DFT results

We ran hybrid DFT (HSE06) on an O vacancy near the interface of amorphous HfO2 on amorphous SiO2 (model 2) (5.3 Å into the amorphous SiO2 from interface 1, total charge 0, reaction: Si-Si + HF → Si-F + H-Si) (remark: one path at one site in one model; not checked against measurements) and found that its EIS − E(site⁰) − E(HF, gas) is -0.17 eV, its ETS relative to neutral site + HF(g) is 1.11 eV and its FS energy referenced to the separated reactants, neutral site and gas-phase HF is -2.15 eV.